Computed values

PBE predicts that a (110)-oriented surface of rock-salt barium monosulfide (6.7 Å thick) has a valence band maximum below the vacuum level of 3.29 eV. Experimentally, BaS (cubic, Fm-3m) has an ionisation energy of 4.9 eV (298 K, photoelectric threshold).
WC gives a (110)-oriented surface of GaSb (gallium(III) antimonide) (8.6 Å thick) a valence band maximum below the vacuum level of 4.54 eV. Experimentally, it has an ionisation energy of 4.76 eV (single crystal, (110) face, photoelectric threshold).
PBEsol+D3 predicts that a 2D form of In6Se3Te2S in Cm, #8 (2-layer) (remark: doubtful) has a valence band maximum below the vacuum level of 5.31 eV.
HSEsol predicts that indium replacing germanium (In_Ge) in a sheet of ordered Sn0.5Ge0.5Se2 (with 25% indium) (remark: doubtful: the k-mesh, or the interpolation on it, may be too coarse) has a valence band maximum below the vacuum level of 6.43 eV.
r2SCAN gives a (11-20)-oriented surface of Al4PAs2Sb in P3m1, #156 (10.2 Å thick) a valence band maximum below the vacuum level of 5.21 eV.
HSE06@PBE gives a (0001)-oriented surface of α-gallium sesquioxide in R-3c, #167 (4.5 Å thick) a valence band maximum below the vacuum level of 7.45 eV.
PBEsol gives a (010)-oriented surface of GeSc2SeTe3 in Imm2, #44 (8.7 Å thick) a valence band maximum below the vacuum level of 4.49 eV.
LDA predicts that a (100)-oriented surface of Si5C3Ge2 in C2, #5 (7.6 Å thick) (remark: doubtful: the cells may differ in a second way, such as a distortion that only some of them made, so their differences needn't come from the stated change) has a valence band maximum below the vacuum level of 4.48 eV.
LDA predicts that the (110) surface of LiI in Fm-3m (8.4 Å film) has a valence band maximum below the vacuum level of 6.03 eV. When LiI (Fm-3m) is measured, the ionisation energy is 7.3 eV (photoemission threshold).
r2SCAN+D3(BJ) gives a (110)-oriented surface of CuP2 (copper diphosphide) in P21/c, #14 (3.5 Å thick) a valence band maximum below the vacuum level of 4.97 eV.
PBEsol predicts that a (10-10)-oriented surface of wurtzite mercury(II) selenide in P63mc, #186 (15.1 Å thick) has a valence band maximum below the vacuum level of 5.25 eV. Measurements on HgSe (F-43m) find an ionisation energy of 5.8 eV (photoelectric threshold).
PBEsol predicts that the (010) surface of ScAlN2 in Pmmn (6.5 Å film) has a valence band maximum below the vacuum level of 4.03 eV.